With ensemble Monte Carlo (on r2SCAN's valleys corrected by HSE06), we obtain for CaCd2Se2S (Cmc21) a mean electron velocity over the first 50 nm of travel (E = 100 kV/cm) of 1.66 10⁷ cm/s and a v_drift (electrons, F = 100 kV/cm) of 1.29 10⁷ cm/s.